Simulation summary

formula & symmetry & case & method & theoretical band gap [eV] & measured \\
\hline
RuCu$_2$ & I4/mmm, #139 & - & MS0 & 0.00 & - \\
ScIn3Se6 & R3 & on the lattice of ScIn3S6 & M08-SO & 3.87 & - \\
Al3Ge & Pm-3m & - & HSE06 & 0.00 & - \\
ordered Ga$_{0.6}$Al$_{0.4}$P$_{0.6}$As$_{0.4}$ & R3m, #160 & - & HSEsol & 1.84 & - \\
CaIrSn & P4/nmm, #129 & - & HSE06 & 0.00 & - \\
ordered InP$_{0.25}$As$_{0.75}$ & C2/m, #12 & - & r²SCAN+SOC & 0.00 & - \\
Ca$_3$MgAg$_2$ & P4/mmm, #123 & - & HSE06 & 0.00 & - \\
SrO$_2$ & Cmcm, #63 & +1.5% uniaxial deformation along [001] & HSEsol & 4.34 & - \\
Sn$_2$Ge$_7$Si$_3$ & P3m1, #156 & +4.5% [1-100]/[11-20] shear strain & r²SCAN & 0.00 & - \\
InBiTa$_2$O$_8$ & P-1, #2 & - & HSE06 & 4.48 & - \\
w-BN & P6$_3$mc, #186 & +1.12% [1-100]/[11-20] shear strain & HISS & 7.24 & unstrained BN (hexagonal, P63/mmc): band gap 5.8 eV (direct) \\
Rb$_2$NaRhI$_5$Br & Cm, #8 & - & HSE06 & 2.21 & - \\
BeMgZn2S4 & P-42m & - & BEEF-vdW & 2.93 & - \\
NbSi$_3$C$_4$ & R3m, #160 & - & LAK & 0.00 & - \\
Ag5Al & P4/mmm & +0.75% uniaxial strain along [100] & HSE06 & 0.00 & - \\
NiMoP$_2$ & P6$_3$/mmc, #194 & - & vdW-DF2 & 0.00 & - \\